First-principles data

According to r2SCAN, an O atom (bonded to 1 In and 2 Ga; 3.88 Å from the defect) at interstitial H (charge -1; as a hydroxyl; nearest metals In at 2.5 Å, Ga at 2.6 Å, Ga at 2.7 Å, In at 2.8 Å and Ga at 2.9 Å) in InGaZnO₄ in the amorphous state (remark: such values missed their lab check; a learned potential made the glass; metals trap two of the electrons, and in HSE06 such forms are almost never as stable as charge +1) has a quadrupole coupling C_Q of ¹⁷O of 5.96 MHz and a field-gradient asymmetry η of 0.46.